First-principles data

compound  case  measured  functional  calculated smallest direct gap [eV]
rock-salt NaCl  -  band gap 9.0 eV (approximate value)  r2SCAN meta-GGA  6.041
rutile TiO2  uniaxial [110] strain of +3%  unstrained TiO2 (rutile, P42/mnm): smallest direct gap 3.2 eV  DFT (PBEsol)  1.873